Ga on As's site near the interface of HfO2 on GaAs(110) (7.3 Å into the GaAs from interface 1, the upper (110) face of GaAs against HfO2, at a site bonded to 4 Ga, Fermi level at the VBM of GaAs, against α-Ga and grey As) was studied in HSE06 hybrid DFT (remark: one site in one model; a hybrid's energy for a metal is a doubtful reference; not checked against measurements), where its formation energy (charge +2) equals 3.05 eV, its formation energy (charge +1) equals 2.68 eV, its formation energy (charge 0) equals 2.68 eV, its formation energy (charge -1) equals 3.05 eV and its formation energy (charge -2) equals 3.73 eV.